formula; space group; system; theory; remark; electronic DOS in a window of about ±0.4 eV centered on the Fermi energy [states/eV per atom]
ordered Co2Hf0.5Zr0.5Si2; P4/mmm; Al on the Co site, 25% Al-doped; GGA-PBE; -; 0.408
D019 Mg0.25Cd0.75; P6_3/mmc; Pb on the Cd site, on 1 of 18 sublattice sites; GGA-PBE; doubtful; 0.324